DD-r2SCAN run on m-hafnium oxide, C in an interstitial position, total magnetic moment 0 μB for q = +4 and 1 μB for q = +3, metastable configuration at q = +4 (remark: one charge is never the lowest (negative U); such values missed their lab check) finished: Franck–Condon relaxation energy in charge state +4 after a vertical transition from charge state +3 = 2.31 eV, Huang–Rhys S of the final charge state +4 after a vertical transition at the geometry of charge state +3 = 54, effective phonon energy at charge +4, +4/+3 configuration coordinate = 40 meV, Franck–Condon relaxation energy in charge state +3 after a vertical transition from charge state +4 = 2.15 eV, Huang–Rhys S of the final charge state +3 after a vertical transition at the geometry of charge state +4 = 43, effective phonon energy at charge +3, +4/+3 configuration coordinate = 48 meV
PBEsol ΔSCF on r2SCAN+rVV10 geometries run on Mo(110) slab with a p(2×1) array of O adatoms in threefold-coordinated hollows (½ monolayer), C atom (bonded to H, 2 C and Ru; one of 4 alike) of intact adsorbed tricarbonyl(1,3-cyclohexadiene)ruthenium, 0.89 nm⁻² coverage (remark: not checked against measurements; at best metastable, as a reacted form is lower) finished: core-level C 1s binding-energy shift (relative to C bonded to H, 2 C and Ru in gaseous Ru(chd)(CO)3, 1.41, 1.43 and 2.19 Å from its heavy neighbours, after adding the adsorbate-free surface's work function) = -1.24 eV
r2SCAN+rVV10 run on monoclinic (P21/c) HfO2 with Bi on 12.5% of the cation sites and compensating vacancies on 3.12% of the O sites, stress-free, one quasi-random Hf28Bi4O62 cell (remark: not checked against measurements) finished: E − E_Pca2_1 = -10.4 meV per formula unit
r2SCAN with semicore states run on amorphous mixed oxide of indium, gallium and zinc in the atomic proportions 3:1:2, 12 Ga atoms, melt-quench model no. 6, without defects (remark: such values missed their lab check; a learned potential made the glass) finished: avg. ⁷¹Ga QCC magnitude (C_Q, all sites) = 15.2 MHz, mean absolute ⁷¹Ga quadrupolar coupling constant C_Q over the 8 sites coordinated by 4 O atoms = 18.7 MHz, mean absolute ⁷¹Ga quadrupolar coupling constant C_Q over the 4 sites coordinated by 5 O atoms = 8.10 MHz
DD-PBE0 on HSE06 geometries run on quartz (silica) (space group P3₂21, no. 154), Mg dopant on a Si site complexed with an As dopant on a Si site, charge 0, spin 1/2, about C1 symmetry, nucleus: O with 1 Si at 1.61 Å and 1 Mg at 1.90 Å, with the most spin (remark: HSE06, which gave the structure, may spread the hole too far) finished: isotropic ¹⁷O hyperfine constant A_iso = -50.3 MHz, anisotropic ¹⁷O hyperfine coupling constant b (A∥ = a + 2b) = -106 MHz, electric quadrupole interaction constant eQV_zz/h of O-17 = -11.8 MHz, site spin magnetisation (Voronoi-cell integration) = 0.682 electrons
RPBE//rev-vdW-DF2 run on the reaction CCN* → C2* + N* on Si-terminated NiSi2(111) (remark: not checked against measurements) finished: surface reaction energy ΔE, each adsorbate in its own cell = 1.42 eV
HSE06 on r2SCAN geometries run on glassy InGaZnO₄, O atom (bonded to 1 In, 1 Ga and 1 Zn; 2.80 Å from the defect) at an O vacancy holding one H (charge -1; as H on metal; the missing O was bonded to 3 In and 1 Zn; nearest metals Zn at 1.5 Å, Zn at 1.7 Å, Zn at 1.8 Å, Zn at 2.4 Å and Zn at 3.2 Å) (remark: such values missed their lab check; a learned potential made the glass; metals trap two of the electrons, and in HSE06 such forms are almost never as stable as charge +1; includes a lasting rearrangement of the glass) finished: C_Q(¹⁷O) = 4.36 MHz
scalar-relativistic ωB97M-V run on isolated neutral Cu–Ag atom pair, most stable electronic state found, E = 0 for the dissociated atoms (remark: not checked against measurements) finished: V(r = 1.3 Å) = 37.44 eV, V(r = 1.4 Å) = 23.25 eV, V(r = 1.5 Å) = 14.07 eV, V(r = 1.6 Å) = 8.141 eV, V(r = 1.8 Å) = 1.836 eV, V(r = 2 Å) = -0.722 eV